First-principles data

HSE06 on r2SCAN geometries predicts that an In atom (bonded to 6 O; 2.83 Å from the defect) at interstitial H (charge +1; as a hydroxyl; nearest metals Ga at 2.3 Å, Ga at 2.6 Å, In at 2.8 Å, In at 3.1 Å and In at 3.1 Å) in melt-quenched amorphous InGaZnO₄ (quench rate 3 K/ps) (remark: such values missed their lab check, which had only other elements; a learned potential made the glass) has a quadrupole coupling constant C_Q of ¹¹⁵In of -286 MHz.